Simulation summary

1. m-HfO2, complex formed by a N substitutional on O and a Sc substitutional on Hf (N_{O}–Sc_{Hf}), charge -1, spin 1/2, on the O site with 4 Hf at a mean 2.20 Å, about C1 symmetry, nucleus: O with 3 Hf at 2.04 to 2.16 Å, 2.78 Å from the atom with the most spin: DD-PBE0 on HSE06 geometries (remark: this charge is never the stable one) isotropic ¹⁷O hyperfine constant A_iso -8.64 MHz, A_dip(¹⁷O) (A∥ = A_iso + 2A_dip) -5.69 MHz, quadrupolar coupling constant χ of oxygen-17 -0.64 MHz, atomic spin population (Voronoi partitioning) 0.033 electrons
2. theta-Al2O3, complex formed by a Mg substitutional on Al and a N substitutional on O (Mg_{Al}–N_{O}), charge +1, spin 1/2, on the O site with 3 Al at a mean 1.83 Å and the Al site with 6 O at a mean 1.93 Å, about C1 symmetry, nucleus: O with 3 Al at 1.73 to 1.87 Å, 2.71 Å from the atom with the most spin: r2SCAN on HSE06 geometries (remark: in a test radical the isotropic part was over 25% off the all-electron value) isotropic ¹⁷O hyperfine constant A_iso -7.95 MHz, A_dip(¹⁷O) (A∥ = A_iso + 2A_dip) -4.70 MHz
3. monoclinic ZrO2, Pd substitutional on Zr (Pd_{Zr}), charge +2, spin 1, about C1 symmetry, nucleus: O with 3 Zr at 2.03 to 2.22 Å, 2.72 Å from the atom with the most spin: hybrid DFT (HSE06) (remark: a lower, rearranged state exists) isotropic ¹⁷O hyperfine constant A_iso -5.43 MHz, A_dip(¹⁷O) (A∥ = A_iso + 2A_dip) -4.80 MHz, quadrupolar coupling constant χ of oxygen-17 -1.39 MHz, quadrupole asymmetry parameter 0.77, atomic spin population (Voronoi partitioning) 0.058 electrons, s-projected spin magnetization within the atom's PAW sphere 0.002 electrons